When ZrN(100) slab, initially bare, with O surface coverage of 19.1 atoms per square nanometre (0.84 nm² cell) is calculated with r2SCAN+rVV10 (remark: a rebuilt layer, which a real surface needn't reach; from a provisional projection; the slab may be too thin), the mean ICOHP of the intact back bonds to N before the modification (lifted surface Zr bonded to 5 O of the added atoms) is -3.58 eV and the mean ICOHP of the intact back bonds to N after the modification (lifted surface Zr bonded to 5 O of the added atoms) is -4.48 eV.